First-principles data

According to GGA-PBEsol, AgCu5 in P-3m1, #164 has a formation enthalpy of 0.08 eV atom⁻¹.
According to rev-vdW-DF2, AsITe in P3m1, #156 has a formation enthalpy of -0.27 eV atom⁻¹.
According to r2SCAN-L, TaTi3Si2 in Fmm2 (remark: doubtful: it includes the strain energy of another functional's geometry) has a formation enthalpy of -0.64 eV atom⁻¹.
According to r2SCAN+SOC, BaAg2GaSe4 in I-42m has a formation enthalpy of -0.91 eV atom⁻¹.
At the GGA-PBEsol level, CCr4N in I-4m2, #119 shows a formation enthalpy of -0.26 eV atom⁻¹.
At the r²SCAN level, Mg6CdAl in P4/mmm shows a formation enthalpy of -0.03 eV atom⁻¹.
At the HSE level, monoclinic zinc molybdate shows a formation enthalpy of -1.83 eV atom⁻¹. Experiment gives ZnMoO4 (P-1) a formation enthalpy of -1139.7 kJ/mol, or -1.9687 eV/atom.
At the SCAN level, Au2CdGeTe4 in I-42m, #121 (remark: doubtful: it includes the strain energy of another functional's geometry) shows a formation enthalpy of -0.16 eV atom⁻¹.
According to r²SCAN, Mg3Y2O6 in R3m has a formation enthalpy of -3.23 eV atom⁻¹.
At the PET-OMat-S (machine-learned potential) level, Al4Pd5Sc in P4/mmm, #123 shows a formation enthalpy of -0.87 eV atom⁻¹.
At the DFT-LDA level, Co2Np in R-3m, #166 shows a formation enthalpy of -0.03 eV atom⁻¹.
According to PET-OMat-S (machine-learned potential), Hg2Be4Se3Te3 in P3m1 has a formation enthalpy of -0.33 eV atom⁻¹.